Simulation summary

1. monoclinic hafnium oxide, In–Ta defect pair (InHf–TaHf), charge +1, spin 1/2, about C1 symmetry, nucleus: O with 3 Hf at 2.03 to 2.16 Å, 2.74 Å from the atom with the most spin: r²SCAN on HSE06 geometries (remark: in a test radical the isotropic part was over 25% off the all-electron value) ¹⁷O Fermi contact term -13.5 MHz, anisotropic ¹⁷O hyperfine coupling constant b (A∥ = a + 2b) -14.0 MHz
2. a 3-atom Rh cluster on α-cristobalite SiO2(101) with 4.9 NH2 per nm², lowest form found, unreacted with the surface: DFT (PBEsol) (remark: the same calculation in r2SCAN+rVV10 missed its lab check; rests on an intact structure that is metastable against reacting with the surface; the surface is metastable, as it has a lower form) per-atom dissociation energy of the supported cluster into isolated adatoms 0.55 eV, ΔE per atom relative to bulk metal 3.15 eV, per-atom atomisation energy of the adsorbed cluster into gas-phase atoms, leaving the clean slab 3.53 eV
3. wurtzite AlN (P63mc), Si on Al's site next to Ti on Al's site, charge 0, spin 1, about C1 symmetry, nucleus: Al with 4 N at 1.84 to 1.90 Å, 3.16 Å from the atom with the most spin: HSE06 hybrid DFT (remark: the isotropic part lacks core polarization) principal ²⁷Al hyperfine coupling of smallest magnitude 9.55 MHz, intermediate-magnitude principal component of A(²⁷Al) 10.1 MHz, principal ²⁷Al hyperfine coupling of largest magnitude 12.1 MHz
4. amorphous multicomponent oxide with In, Ga and Zn cations in a mole ratio of 2:3:1, H atom (neighbours Ga at 1.82 Å (which has 4 O), In at 1.87 Å (5 O); nearest O at 2.50 and 2.65 Å) at an O vacancy holding one H (charge 0; as H on metal; the missing O was bonded to 1 In and 2 Ga; nearest metals Ga at 1.7 Å, In at 2.2 Å, Ga at 2.4 Å, Ga at 3.4 Å and Ga at 3.8 Å): r2SCAN meta-GGA (remark: a learned potential made the glass; this form is never the stable one in HSE06) integrated s spin density within the atom's PAW sphere 0.005 electrons
5. Al at the Σ3 (112)[1-10] symmetric tilt grain boundary in bcc W, substituting on the most open W site, one solute atom per 0.74 nm²: r2SCAN meta-GGA (remark: this method missed its lab check) ΔE_seg (bulk W substitutional reference, negative = exothermic segregation) 0.08 eV
6. α-Al2O3 (R-3c), C on Al's site, charge -1, no free-carrier scattering, 1e20 defects/cm³, averaged over directions: r²SCAN + T-matrix and Boltzmann transport (remark: this method missed its lab check on dopants that give free carriers; the defect's scattering is probably a little low) phonon thermal conductivity at 300 K with defect-induced force-constant changes but no mass difference 29.2 W/(m·K)
7. gallium nitride, Sb substitutional on Ga (SbGa), q = +1, S = 1/2, no electron-phonon scattering, orientational average: PBEsol (partly with r²SCAN force constants) + T-matrix and Boltzmann transport (remark: the same calculation in r2SCAN missed its lab check on dopants that give free carriers; the defect's scattering is probably a little low; leaves out scattering by the defect's spin or reorientation) lattice thermal conductivity at 300 K for a defect concentration of 1 × 10¹⁷ cm⁻³ 223 W/(m·K), κ_lat(300 K) at a defect concentration of 1×10¹⁸ cm⁻³ 211 W/(m·K), 300 K lattice thermal conductivity at a defect density of 1E19 cm-3 165 W/(m·K), lattice heat conductivity for 1 × 10²⁰ defects per cubic centimetre at 300 K 79.5 W/(m·K)
8. monoclinic zirconia (#14), Sr substitutional on Zr (SrZr), total magnetic moment 1 μB for q = +1 and 0 μB for q = 0: DD-r²SCAN (remark: the same atoms are lower as another defect; the host also self-traps holes; such values missed their lab check) Franck-Condon photoionization energy for hole release from charge +1 2.62 eV
9. antipolar o-ZrO₂ (Pbca) with 6.25% K cation substitution compensated by 4.69% vacancies on the O sublattice, fully relaxed, single Zr₃₀K₂O₆₁ SQS: DFT-LDA (remark: not checked against measurements; a more distorted form of the stress-free polar phase is lower) energy relative to the polar orthorhombic Pca2_1 phase -22.7 meV per formula unit
10. extra Ag atom in ordinary-density amorphous SiO₂ built by bond switching, q = 0, mean over supercells: HSE06 on r²SCAN geometries (remark: not checked against measurements; the glass is a bond-switching model; a lower path may be missing) effective migration barrier over 10 Å, measured from the lowest site 0.97 eV
11. aqueous oxidation of the Si-Si bond of SiH(OH)-SiH2 in the ring SiH(OH)(SiH2)5 (a cluster model of amorphous silicon) by HO2⁻, multistep oxidation in 1 M etchant with 3 extra explicit solvent waters: LC-ωPBE-D3(BJ)/SMD//B3LYP-D4 (remark: this method missed its lab check) activation free energy at 25 °C (largest rise from the reactants or any earlier minimum) 54.0 kJ mol⁻¹, per-bond log10 TST rate (rate in s⁻¹) for 1 M etchant at T = 25 °C 3.3
12. β-Ga2O3 (C2/m), Li on Ga's site next to N on O's site, charge +1, spin 1, on the Ga site with 4 O at a mean 1.84 Å and the O site with 3 Ga at a mean 1.91 Å, about C1 symmetry, nucleus: Ga with 4 O at 1.80 to 1.99 Å, 2.74 Å from the atom with the most spin: HSE06 hybrid DFT (remark: the isotropic part lacks core polarization) gallium-69 hyperfine parameter along the principal axis of weakest coupling 53.8 MHz, intermediate-magnitude principal value of the ⁶⁹Ga hyperfine tensor 54.3 MHz, largest-magnitude principal value of the ⁶⁹Ga hyperfine tensor 74.9 MHz
13. HI adsorbed on the Mo(321) surface precovered with 6.3 × 10^14 I atoms/cm², simulation cell of 1.11 nm² in the surface plane: rev-vdW-DF2 (remark: an adsorbed state may be short-lived) net atoms-in-molecules (AIM) charge of the adsorbate -0.01 e, change in surface work function after adsorption -0.12 eV, highest harmonic wavenumber of the adsorbate 1668 1/cm
14. Ru(0001), with a quarter layer of O in hcp hollows (2×2), band of the symmetric Si-C stretch of CH3 bonded to Si (one mode per cell) at the reacting site after the step SiMe3(NMe2) → SiMe3* + NMe2*, 1.0 nm² cell: r²SCAN+rVV10 (remark: not checked against measurements; the product may have lower forms) surface-normal component of the infrared intensity per cell 0.2 km/mol
15. gas-phase reaction In(iPr-amd)3 + H2O → In(OH)(iPr-amd)2 + HiPr-amd, iPr-amd: N,N'-diisopropylacetamidinato: ωB97M-V//PBE0-D3(BJ) (remark: not checked against measurements) G(products) − G(reactants) at 500 K and 1 bar 6 kJ mol⁻¹, G(products) − G(reactants) at 700 K and 1 bar -13 kJ mol⁻¹
16. zincblende SiGe, vanadium at an interstitial site, an ordered alloy, charge +1, spin 2, about Td symmetry, nucleus: Ge with 4 Si at 2.40 to 2.46 Å and 1 V at 2.81 Å, 2.81 Å from the atom with the most spin, mean of 6 alike: DD-PBE0 on HSE06 geometries (remark: the ground state is unsure; a mean over unlike nuclei or directions) Voronoi spin population of the atom 0.072 electrons
17. reaction Rh(EtCp)(chd)* → Rh(cyclo[CH2CHCHCHCHCH])(EtCp)* + H* on Rh(111) precovered with 1.3 (EtCp) per nm², 1.57 nm² cell, chd: 1,3-cyclohexadiene: harmonic transition-state theory on rev-vdW-DF2 (remark: this method missed its lab check on clean surfaces' barriers; may be too fast, as any rise to the separated fragments isn't counted) 200 °C forward rate constant, log10(k/s⁻¹) 6.1, 300 °C forward rate constant, log10(k/s⁻¹) 7.3, 400 °C forward rate constant, log10(k/s⁻¹) 8.1
18. Hf(CH3O)(MeCp)2(CH3) adsorbed on Hf/N-terminated HfN(100): RPBE//rev-vdW-DF2 (remark: the same calculation in rev-vdW-DF2 missed its lab check) adsorption energy E_ads (negative = bound) 0.30 eV, formation energy referenced to solid Hf and gas-phase CH₄, H₂O and H₂ 13.98 eV
19. BeCu (#221), (110) face, bulk cleaved between layers separated by 1.89 Å, 17.0 Å slab with Cu and Be in each outermost layer, after relaxation in the 1×1 cell, Cu lying 1.89 Å inward of the outermost atom: r2SCAN meta-GGA z − z_bulk (z along the outward surface normal) -0.03 Å, lateral displacement relative to the bulk-terminated position 0.00 Å, Bader charge -1.42 e, nearest Cu–Be separation 2.302 Å
20. porous organosilicate glass (SiCOH) with two methyl groups to three Si (modelled as Si27C18O45H54), reaction Si-O + CH3OH → Si-OCH3 + H-O of one molecule with one Si-O bond, at one 1.61 Å bond picked as typical, with the attacked Si bonded to 4 O, and the leaving O to 2 Si at an angle of 143° to the bond: PBE0-D3(BJ) on r²SCAN+rVV10 geometries (remark: the same calculation in r2SCAN+rVV10 missed its lab check on reaction energies; the glass is a bond-switching model) reaction energy relative to the gas-phase molecule and the pristine glass (negative = exothermic) 0.13 eV
21. homogeneous gas reaction in which SnHCl₃ and BH₃ swap ligands to yield SnH₂Cl₂ and BH₂Cl: transition-state theory with Eckart tunneling on ωB97M-V//ωB97X-D3(BJ) (remark: not checked against measurements; overstated, as the saddle lies below the reactants) log10 k at 100 °C (high-pressure limit, k in cm³ molecule⁻¹ s⁻¹) -14.3, log10 k at 200 °C (high-pressure limit, k in cm³ molecule⁻¹ s⁻¹) -14.0, log10 k at 300 °C (high-pressure limit, k in cm³ molecule⁻¹ s⁻¹) -13.9, log10 k at 400 °C (high-pressure limit, k in cm³ molecule⁻¹ s⁻¹) -13.7
22. substitutional Cl on the Si site at the NiSi₂(111)/3C-SiC(111) coincidence interface (both sides Si-terminated), Γ = 1/1.13 atoms/nm², 9:13 interface supercell, twisted by 13.9°, SiC lattice strained 2.9% and 2.9%: r2SCAN meta-GGA (remark: this method missed its lab check; an idealized interface, with no sites tried inside the SiC; the conductor would break within itself first) free-surface minus interface segregation energy per solute atom (Rice-Wang, negative = embrittling), with the solute on the NiSi₂ fracture surface -1.18 eV, change in ideal work of separation per unit area on solute segregation, solute remaining on the NiSi₂ surface -0.17 J/m^2
23. the reaction NiCp(NO)* → Ni(NO)* + (Cp)* on Al/Ni-terminated NiAl(110) precovered with 22.4 Ni per nm², 0.94 nm² cell: harmonic transition-state theory on optB88-vdW//rev-vdW-DF2 (remark: the same calculation in rev-vdW-DF2 missed its lab check on clean surfaces' barriers; the surface itself rearranges; the layer rearranges into a higher form than its reference, and a lower one may exist; only an estimate, as no saddle converged; may be too fast, as any rise to the separated fragments isn't counted) log10 of the reactive sticking probability at 300 °C 0.0
24. non-polar orthorhombic (Pbcn) HfO2 with Sr on 6.25% of the cation sites and compensating vacancies on 3.12% of the O sites, with the dopants filling adjacent cation planes in turn, normal to the polar phase's c axis, stress-free, Hf30Sr2O62 cell: DFT (PBEsol) (remark: not checked against measurements) energy relative to the polar orthorhombic Pca2_1 phase 81.5 meV per formula unit
25. O vacancy with 2 added H atoms near the amorphous HfO₂/amorphous SiO₂ interface, 2.7 Å into the a-HfO₂ from interface 1: HSE06 hybrid DFT (remark: one site in one model) spin-only total magnetic moment of the supercell, charge state +1 1 μ_B, largest atomic Hirshfeld spin population, on Hf, charge state +1 0.29 μ_B
26. single Mo adatom on single-layer WS₂ with its in-plane lattice constant expanded by 1.5% in both directions: r²SCAN+rVV10 (remark: this method missed its lab check on barriers; the adatom is metastable, as it's lower once it enters or rearranges the surface; functionals disagree on its spin) surface migration energy by the hopping mechanism, easiest direction 0.097 eV
27. reaction Zr(CH₃)Cl₃* → ZrCl₃* + CH₃* on Al-terminated D0₂₃-ZrAl₃(110): harmonic transition-state theory on RPBE//rev-vdW-DF2 (remark: the saddle has no imaginary mode on a rigid slab) 200 °C forward rate constant, log10(k/s⁻¹) 8.9, 300 °C forward rate constant, log10(k/s⁻¹) 9.9, 400 °C forward rate constant, log10(k/s⁻¹) 10.5, log10(k_rev/s⁻¹) at 300 °C, per site at unit coverages 10.7
28. ZrSiO4 (I41/amd), P on Si's site next to a vacancy of O, charge 0, spin 1/2, about Cs symmetry, nucleus: O with 1 Si at 1.63 Å and 2 Zr at 2.12 to 2.28 Å, 5.77 Å from the atom with the most spin: HSE06 hybrid DFT site-projected net spin of p character (PAW sphere) 0.002 electrons
29. CH₃CH₂I* dissociation into CH₃CHI* + H* on the Ir(111) surface at an acac coverage of 3.1 nm⁻², 1.61 nm² cell, acac: acetylacetonate: harmonic transition-state theory on r²SCAN+rVV10//rev-vdW-DF2 (remark: the same calculation in rev-vdW-DF2 missed its lab check on clean surfaces' barriers; the layer has a lower arrangement that the search missed; the layer rearranges into a higher form than its reference, and a lower one may exist; the search may have missed a lower arrangement of the layer) 200 °C forward rate constant, log10(k/s⁻¹) -6.6, 300 °C forward rate constant, log10(k/s⁻¹) -3.4, 400 °C forward rate constant, log10(k/s⁻¹) -1.2, log10 of the reactive uptake coefficient at 300 °C, excluding site blocking by the layer -16.5